DFT results

Q: What does r²SCAN give for HfTi$_2$Pd$_9$ (space group #123)?
A: The enthalpy of formation is -0.72 eV atom⁻¹.

Task: estimate the r²SCAN result for Sc4NiIn12 (space group Im-3m).
Answer: enthalpy of formation -0.34 eV atom⁻¹

Q: What does r²SCAN give for K$_2$TaTe$_3$O$_{12}$ (space group #166)?
A: The enthalpy of formation is -1.67 eV atom⁻¹.

Task: estimate the r²SCAN result for Pd$_8$Au$_2$Sn (space group #12).
Answer: enthalpy of formation -0.25 eV atom⁻¹

Q: What does r²SCAN give for LaAu$_3$Ge (space group #8)?
A: The enthalpy of formation is -0.62 eV atom⁻¹.

Q: What does r²SCAN give for RhZnSn (space group #129)?
A: The enthalpy of formation is -0.35 eV atom⁻¹.

Q: What does r²SCAN give for La$_2$MgAg$_4$Al$_3$ (space group #115)?
A: The enthalpy of formation is -0.34 eV atom⁻¹.

Q: What does r²SCAN give for Na$_2$Zn$_3$(SeO$_3$)$_4$ (space group #15)?
A: The enthalpy of formation is -1.31 eV atom⁻¹.

Q: What does r²SCAN give for Sr$_2$Pt$_3$Al$_4$Ge (space group #115)?
A: The enthalpy of formation is -0.90 eV atom⁻¹.

Q: What does r²SCAN give for YNi2 (space group Fd-3m)?
A: The enthalpy of formation is -0.37 eV atom⁻¹.

Task: estimate the r²SCAN+rVV10 result for Ba$_5$AsI$_5$ (space group #12).
Answer: enthalpy of formation -1.76 eV atom⁻¹

Task: estimate the r²SCAN+rVV10 result for NaEu2Te3 (space group C2/c).
Answer: enthalpy of formation -1.63 eV atom⁻¹

Task: estimate the r²SCAN result for MgHf$_3$Zr$_2$N$_6$ (space group #12).
Answer: enthalpy of formation -1.84 eV atom⁻¹

Task: estimate the r²SCAN result for V$_5$Ru$_4$Ir (space group #123).
Answer: enthalpy of formation -0.31 eV atom⁻¹

Task: estimate the r²SCAN result for TiCoNi$_2$ (space group #38).
Answer: enthalpy of formation -0.34 eV atom⁻¹

Task: estimate the r²SCAN+U result for LiCuMn$_2$O$_6$ (space group #8).
Answer: enthalpy of formation -1.56 eV atom⁻¹